Computed values

Compound & Space group & Method & Result & expt. \\
\hline
AlBGa2N4 & Pm & DFT-PBE & effective mass of electrons 0.29 m0 & - \\
half-Heusler IrMnSb & - & rSCAN & magnetic moment per atom 1.1 Bohr magnetons per atom & saturation moment per atom 1.27 μB (C1_b half-Heusler) \\